{"compound": "NiAs-type SnCu", "system": "aluminum dopant on a tin site, substitution level 1/16", "method": "AM05", "remark": "doubtful: it includes the strain energy of another functional's geometry", "substitution energy [eV]": 0.1}
{"compound": "CoTeBr", "space_group": "Cm", "system": "chlorine dopant on a tellurium site, substitution level 1/12", "method": "PET-OMat-S (machine-learned potential)", "remark": "doubtful: it includes the strain energy of another functional's geometry", "substitution energy [eV]": 0.1}
{"compound": "ordered Ga0.75Al0.25P", "space_group": "I212121", "system": "indium dopant on an aluminum site, substitution level 1/4", "method": "PBEsol+D3", "remark": "doubtful: it includes the strain energy of another functional's geometry", "substitution energy [eV]": 0.8}
{"compound": "Ti2Pt9Pd", "space_group": "P4/mmm", "system": "copper dopant on a platinum site (site 3 of 4), substitution level 1/18", "method": "DFT-PBEsol", "substitution energy [eV]": 0.5}
{"compound": "Y3TaO7", "space_group": "P-1", "system": "P substituting for O (site 1 of 7), 1 in 28", "method": "DFT-r2SCAN", "substitution energy [eV]": 6.7}
{"compound": "UIrSi3", "space_group": "I4mm", "system": "palladium dopant on an iridium site, substitution level 1/5", "method": "DFT-r2SCAN", "remark": "doubtful", "substitution energy [eV]": 1.0}
{"compound": "Au7Zn", "space_group": "Fm-3m", "system": "aluminum dopant on a zinc site, substitution level 1/4", "method": "DFT-PBEsol", "substitution energy [eV]": -0.4}
{"compound": "SrHfO3", "space_group": "Cmcm", "system": "sodium dopant on a strontium site (8-fold site), substitution level 1/8", "method": "DFT-r2SCAN", "substitution energy [eV]": 5.2}
{"compound": "Rb2Cu2TiS4", "space_group": "P42/mcm", "system": "Cd substituting for Cu, 1 in 8", "method": "DFT-PBEsol", "substitution energy [eV]": 1.3}
{"compound": "ZrTi5C6", "space_group": "P4/mmm", "system": "N substituting for C (site 3 of 4), 1 in 24", "method": "DFT-HSE06", "substitution energy [eV]": -2.6}
{"compound": "stannite Cu2CdGeSe4", "space_group": "I-42m", "system": "silver dopant on a cadmium site, substitution level 1/5", "method": "DFT-r2SCAN", "remark": "doubtful", "substitution energy [eV]": 1.0}
{"compound": "HfPtSi", "space_group": "Pnma", "system": "copper dopant on a silicon site, substitution level 1/8", "method": "DFT-r2SCAN", "substitution energy [eV]": 1.8}